Calculated properties

r2SCAN run on P_Si near the SiO2/Si3N4 interface, site in the amorphous SiO2 film, 0.9 Å off interface 2, bonds to 1 nitrogen and 3 oxygen (remark: one site in one model; shallow levels aren't counted) finished: thermodynamically stable charge state with E_F at the valence band maximum of amorphous Si3N4 = 1 e, q(E_F = E_CBM), a-Si3N4 = -1 e